Computed values

compound, space group, system, theory, net moment [μB per atom], observed
Fe1 Pd3, R-3m, -, GGA-PBEsol, 0.95, "Fe1 Pd3 (phase not stated): saturation moment per atom = 1.09 μB (atomically ordered, extrapolated to 0 K and infinite field, magnetic induction)"
Br6 Cd1 Mn2, P-31m, "isolated sheet, thickness 1 layer", HISS, 1.11, -
Pt1 S6 Sn1 V1, Cm, -, HSE06+D3(BJ), 0.12, -
Co2 Pd1 Pt1, P4/nmm, "(100) face, 5.3 Å thick film", GAM, 1.18, -